Calculated properties

Task: estimate the scalar-relativistic LDA result for an isolated pair of neutral Mo and Ba atoms (lowest electronic state found, relative to the separate atoms) (remark: not checked against measurements).
Answer: E_int at R = 1.4 Å 46.85 eV, E_int at R = 1.5 Å 29.24 eV, E_int at R = 1.6 Å 17.62 eV, E_int at R = 1.8 Å 5.122 eV, E_int at R = 2 Å 0.256 eV and E_int at R = 2.2 Å -1.105 eV